Simulation summary

Calculations on the cation-first In₂AsSb-on-InAs heterojunction at a strain of +0.25% with VASP (PBE) (remark: positive if it keeps its carrier in the second material) yield a valence band offset of -0.416 eV and a CB offset of 0.183 eV.
Calculations on AlSb on Ge5Sn3 at +0.3% strain, cation first with our DFT code (PBE) (remark: positive if it keeps its carrier in the second material) yield a valence band offset of 0.726 eV and a CB offset of 1.21 eV.
With our DFT code (r2SCAN), we obtain for the cation-first AlGaAs₂-on-GaAs heterojunction at a strain of +0% (remark: positive if it keeps its carrier in the second material) a valence band offset of 0.232 eV and a CB offset of 0.269 eV.
With our DFT code (r2SCAN), we obtain for the cation-first InAs-on-AlIn₃As₄ heterojunction at a strain of +0.25% (remark: positive if it keeps its carrier in the second material) a valence band offset of -0.194 eV and a CB offset of -0.360 eV.
With VASP (LAK), we obtain for the cation-first InAs-on-GaInSb₂ heterojunction at a strain of +0.25% (remark: positive if it keeps its carrier in the second material) a valence band offset of 0.492 eV and a CB offset of -0.499 eV.
With VASP (LAK), we obtain for AlAs on −1.5%-strained Ga₃InAs₃Sb (anion first, with Al–P pairs) (remark: positive if it keeps its carrier in the second material) a valence band offset of 0.814 eV and a CB offset of 0.549 eV.
With VASP (PBE), we obtain for the cation-first Ga₃InAs₂Sb₂-on-InAs heterojunction at a strain of −0.5% (remark: positive if it keeps its carrier in the second material) a valence band offset of -0.316 eV and a CB offset of 0.113 eV.
With HSE06 with PBE spin-orbit shift and PBE potential alignment, we obtain for the cation-first GaSb-on-AlGa₃Sb₄ heterojunction at a strain of +0.9% (remark: positive if it keeps its carrier in the second material) a valence band offset of -0.117 eV and a CB offset of -0.173 eV.
With our DFT code (LDA), we obtain for MgZn3Se4 on Ga3InAs4 at +0.32% strain, cation first (remark: positive if it keeps its carrier in the second material) a valence band offset of 1.22 eV and a CB offset of 0.132 eV.
Calculations on SiGe/Ge at −0.6% strain with VASP (LAK) (remark: positive if it keeps its carrier in the second material) yield a valence band offset of 0.309 eV and a CB offset of -0.247 eV.
Calculations on In2PAs on AlGaSb2 at −1% strain, cation first with HSE06 with PBE spin-orbit shift and PBE potential alignment (remark: positive if it keeps its carrier in the second material) yield a valence band offset of 0.525 eV and a CB offset of -0.728 eV.
With our DFT code (r2SCAN), we obtain for Al3GaAsSb3 on In2PAs at +0.45% strain, anion first (remark: positive if it keeps its carrier in the second material) a valence band offset of -0.367 eV and a CB offset of 0.375 eV.